DFT results

Lu-substituted wurtzite GaN (50% cation-site substitution), cell and ions relaxed to zero stress, one Ga24Lu24N48 SQS cell, single ferroelectric domain by r²SCAN+rVV10 (remark: not checked against measurements) => C11 230 GPa, C12 135 GPa, C13 124 GPa, C33 167 GPa, C44 73 GPa
polar orthorhombic ZrO2 with both Ge substitution (6.25% of cation sites) and uncompensated O-site vacancies (1.56% of O sites), fully relaxed, one Zr30Ge2O63 special quasirandom structure (SQS), single-domain, x_1 along the long axis and x_3 along P, with P referenced to fluorite by DFT-r2SCAN (remark: not checked against measurements) => C11 309 GPa, C22 358 GPa, C33 352 GPa, C23 119 GPa, C13 89 GPa, C12 118 GPa
cation-deficient wurtzite Al0.75Sc0.25N with 2.08% of cation sites vacant to compensate Zr on 6.25% of cation sites, (0001) monodomain film, in-plane biaxial strain +1%, a single quasi-random Al32Sc12Zr3N48 configuration by DFT (LDA) (remark: not checked against measurements) => C11 293 GPa, C12 154 GPa, C13 134 GPa, C33 174 GPa, C44 111 GPa
wurtzite ZnO co-doped with Li (16.7% of cation sites) and B (16.7% of cation sites), cell and ions relaxed to zero stress, one Zn32Li8B8O48 SQS cell, single ferroelectric domain by r²SCAN+rVV10 (remark: not checked against measurements) => C11 163 GPa, C12 85 GPa, C13 77 GPa, C33 151 GPa, C44 37 GPa
Ga-substituted wurtzite Al0.83Sc0.17N (50% cation-site substitution), cell and ions relaxed to zero stress, one Ga24Al16Sc8N48 SQS cell, single ferroelectric domain by DFT (LDA) (remark: not checked against measurements) => C11 328 GPa, C12 146 GPa, C13 124 GPa, C33 305 GPa, C44 89 GPa
polar orthorhombic (Pca21) ZrO2 with Al on 6.25% of the cation sites, Si on 3.12% of the cation sites and compensating vacancies on 1.56% of the O sites, stress-free, one quasi-random Zr29Al2SiO63 cell, single domain, axis 1 the long one and 3 along the polarization as counted from fluorite by DFT-HSE06 (remark: not checked against measurements; the polar phase is strongly distorted) => C11 264 GPa, C22 390 GPa, C33 397 GPa, C23 138 GPa, C13 80 GPa, C12 109 GPa
polar orthorhombic (Pca21) HfO2 with Ca on 6.25% of the cation sites and compensating vacancies on 3.12% of the O sites, (001) film at -2% biaxial strain, one quasi-random Hf30Ca2O62 cell, single domain, axis 1 the long one and 3 along the polarization as counted from fluorite by DFT (LDA) (remark: not checked against measurements) => C11 429 GPa, C22 385 GPa, C33 419 GPa, C23 154 GPa, C13 156 GPa, C12 206 GPa
wurtzite AlN with Zn on 16.7% of the cation sites and Zr on 16.7% of the cation sites, (0001) film at -2% biaxial strain, one quasi-random Al32Zn8Zr8N48 cell, single domain by r²SCAN+rVV10 (remark: not checked against measurements) => C11 332 GPa, C12 160 GPa, C13 128 GPa, C33 315 GPa, C44 81 GPa
Si-alloyed polar Pca2₁ ZrO2 with Si on 6.25% of cation sites, (111)-oriented film, ε = -2% (biaxial), one Zr30Si2O64 special quasirandom structure, monodomain, x1 along the long cell axis, x3 along P referenced to fluorite by DFT-r2SCAN (remark: not checked against measurements; the polar phase is strongly distorted) => C11 301 GPa, C22 376 GPa, C33 386 GPa, C23 136 GPa, C13 105 GPa, C12 123 GPa
Sc-substituted wurtzite AlN (25% cation-site substitution), (0001) monodomain film, in-plane biaxial strain +2%, a single quasi-random Al36Sc12N48 configuration by DFT-r2SCAN (remark: not checked against measurements) => C11 309 GPa, C12 128 GPa, C13 123 GPa, C33 202 GPa, C44 119 GPa
wurtzite-type AlN substituted with beryllium on 6.25% of the cation sites and compensating nitrogen vacancies on 2.08% of the nitrogen sites, cell and ions relaxed to zero stress, one Al45Be3N47 SQS cell, single ferroelectric domain by DFT-PBEsol (remark: not checked against measurements) => C11 353 GPa, C12 130 GPa, C13 104 GPa, C33 327 GPa, C44 105 GPa
barium-doped HfO2 in the polar Pca2_1 phase, Ba on 3.12% of cation sites with compensating V_O on 1.56% of O sites, (001)-oriented film, ε = -1% (biaxial), one Hf31BaO63 special quasirandom structure, monodomain, x1 along the long cell axis, x3 along P referenced to fluorite by DFT-PBEsol (remark: not checked against measurements) => C11 405 GPa, C22 366 GPa, C33 378 GPa, C23 128 GPa, C13 125 GPa, C12 163 GPa